Simulation summary

| Compound | System | Functional | Remark | Result |
|---|---|---|---|---|
| *AlH(CH3)2I + *Cu → *AlH(CH3)I + *Cu(CH3) on CuAl(001) (η2, Al/Cu-terminated, cell axes b < c < a) | - | rev-vdW-DF2 | - | Al-C distance in the transition state (breaking bond) 2.75 Å; C-Cu distance in the transition state (forming bond) 3.12 Å; magnitude of the transition state's imaginary frequency (rigid slab) 62 cm-1; net Bader charge on the adsorbate in the transition state -1.02 e; zero-point correction to the forward barrier -0.02 eV |
| reaction Al(CH3)3* → Al(CH3)2* + CH3* on Ru(10-15) precovered with 2.4 Me-amd per nm² | 1.69 nm² cell, Me-amd: N,N'-dimethylacetamidinate | rev-vdW-DF2 | the barrier may be far too high, as the path may not begin at the reactant's lowest pose | Al-C distance in the transition state (breaking bond) 2.85 Å; magnitude of the transition state's imaginary frequency (rigid slab) 46 cm-1; net Bader charge on the adsorbate in the transition state 0.32 e; zero-point correction to the forward barrier -0.05 eV |